Simulation summary

HSE06 on r2SCAN geometries run on amorphous In-Ga oxide (In:Ga = 3:1), In atom (bonded to 6 O at 2.06 to 2.30 Å), defect-free, quenched sample 2 (remark: such values missed their lab check, which had only other elements; a learned potential made the glass) finished: quadrupole coupling C_Q of ¹¹⁵In = 213 MHz
PBEsol + Boltzmann transport with a constant mean free path run on Ta₂CrB₂ (#127), r2SCAN structure (remark: the same calculation in r2SCAN missed its lab check) finished: apparent carrier density from the size of the mean Hall coefficient at 295 K = 3.62 ×10²² cm⁻³, Hall mobility at 295 K per nm of mean free path = 0.650 cm²/(V s)
r2SCAN + T-matrix and Boltzmann transport run on zinc-blende GeSi (F-43m), Y on Si's site, ordered model, charge +1, Y relaxed off the site, no free-carrier scattering, 1e20 defects/cm³, 300 K, relaxation-time approximation (remark: this method missed its lab check on dopants that give free carriers; rough, as its electronic state depends on the k-points; the real, disordered material conducts heat much less well; sensitive to a small gap between the defect's levels) finished: phonon frequency (below which 50% of the heat is carried) = 1.2 THz, phonon mean free path (below which 50% of the heat is carried) = 640 nm
rev-vdW-DF2 on r2SCAN+rVV10 geometries run on porous low-k organosilicate glass (SiCOH) with two methyl groups per three Si atoms (simulated as Si₂₇C₁₈O₄₅H₅₄), one CH4 molecule, at one cell's bottleneck, centred 2.39 Å from the nearest atom of the undisturbed glass, closest contact H to O 2.29 Å (remark: not checked against measurements; the glass is a bond-switching model; a lower path may be missing; the top is approximate, as no saddle converged) finished: barrier to permeation (highest point of the easiest path through the glass, relative to the free gas) = -0.09 eV, barrier to diffusion (highest point of the easiest path through the glass, relative to the lowest site) = 0.16 eV
HSE06 on r2SCAN+rVV10 geometries run on freestanding (100) film of orthorhombic TiO₂ (brookite, space group Pbca) with a thickness of 6 cation layers, indexed on a 9.2 × 5.4 × 5.1 Å cell, with 1 × (O replaced by 2 F) on each face per 28 Å² cell (remark: not checked against measurements) finished: surface energy (mean of both faces, relative to the crystal and free HF and H2O at 0 K) = 0.08 J/m2, energy change from the bare film (per O replaced by 2 F, taking up HF and giving off H2O, negative if favorable) = -1.578 eV, magnitude of the difference between its faces' vacuum levels = 0.00 eV, change in ionisation energy from the bare film (from the bulk band edge, mean of both faces) = 0.75 eV
DD-PBE0 on HSE06 geometries run on wurtzite GaN (P63mc), interstitial N, charge +2, spin 1/2, about C1 symmetry, nucleus: N with 1 N at 1.18 Å and 2 Ga at 2.12 to 2.17 Å, part of the defect and with the most spin finished: isotropic ¹⁴N hyperfine coupling a = 15.5 MHz, axial ¹⁴N hyperfine coupling b (A∥ = a + 2b) = 30.9 MHz, quadrupole coupling eQVzz/h of ¹⁴N = 4.61 MHz, net spin on the atom (in its Voronoi cell) = 0.552 electrons
CCSD(T)//ωB97X-D3(BJ) run on the gas-phase dissociative ionization e⁻ + NiCl(OH) → NiCl⁺ + OH + 2 e⁻ (remark: not checked against measurements) finished: thermochemical threshold energy at 0 K = 13.11 eV
DFT (r2SCAN) run on amorphous In-Ga-Zn oxide (In:Ga:Zn = 2:1:1), O atom (bonded to 1 In and 2 Ga; 2.87 Å from the defect) at interstitial H (charge +1; as a hydroxyl; nearest metals In at 2.6 Å, In at 2.8 Å, In at 2.8 Å, In at 3.0 Å and Ga at 3.1 Å) (remark: not checked against measurements; a learned potential made the glass; without the cell's charged background, about 0.2 eV higher per unit of positive charge; with the core hole its sign may differ) finished: initial-state O 1s binding-energy shift (relative to its element's mean in the defect-free film) = 0.19 eV, initial-state O 1s binding-energy shift (relative to the same atom without the defect) = 0.00 eV
r2SCAN+rVV10 run on single Cr atom on freestanding 1T-HfS₂ monolayer with two S vacancies at nearest sites on opposite faces, where it lands finished: Bader charge of Cr = 0.19 e, Hirshfeld moment of Cr = 4.18 μB, net spin moment = 4 μB, shortest Cr-S distance = 2.40 Å, shortest Cr-Hf distance = 2.82 Å
ωB97M-V//ωB97X-D3(BJ) run on gas-phase dissociation ZnEt(NH2)⁺ → Zn(NH2) + C2H5⁺ (remark: not checked against measurements) finished: dissociation energy at 0 K = 2.37 eV
ωB97X-D3(BJ) run on gaseous WOCl4(OMe2)⁺, doublet, cation of: tetrachloro(dimethyl ether)oxotungsten finished: Hirshfeld spin population on the lone O on the central W = 0.00, lowest Hirshfeld spin population on one Cl atom = 0.00, highest Hirshfeld spin population on one Cl atom = 0.50, Hirshfeld spin population on the dimethyl ether ligand = 0.00
hybrid DFT (HSE06) run on AlN (wurtzite), Sb content 8.33% of cation sites, stress-free, one quasi-random Al44Sb4N48 cell (remark: the same calculation in r2SCAN+rVV10 missed its lab check) finished: electromechanical coupling kt² = 1.9 %
RPBE on r2SCAN geometries run on Mo (Im-3m), Fe on Mo's site at the top of the slip by 1/2[11-1] on (112) (remark: not checked against measurements) finished: segregation energy (on the site nearest the fault plane, negative if bound) = -0.435 eV
DFT (r2SCAN) run on isolated Zn atom dissolved in sp²-bonded a-BN, charge 0, mean over cells' lowest sites (remark: not checked against measurements; the glass is a bond-switching model; the glass settled further in some cells) finished: solution energy (against bulk Zn) = -0.08 eV, solution energy (against a free Zn atom) = -1.56 eV
LAK on r2SCAN geometries run on a-InGaZnO (In:Ga:Zn = 3:1:2), O atom (bonded to 4 In at 2.15 to 2.27 Å), defect-free, quenched sample 3 (remark: such values missed their lab check; a learned potential made the glass) finished: quadrupole coupling C_Q of ¹⁷O = 3.26 MHz
RPBE run on Si segregant at the coincidence interface between Mo(110) and β-Si₃N₄(0001), one solute atom per 1.05 nm², matched at 15:2 surface cells, rotated by 19.5°, Si3N4 strained by 3.6% and 1.5% (remark: the same calculation in r2SCAN missed its lab check; an idealized interface, with no sites tried inside the Si3N4; the fracture surfaces are metastable) finished: Rice-Wang change in the work of separation per solute atom (negative if embrittling) (solute on the Mo fracture surface) = -0.44 eV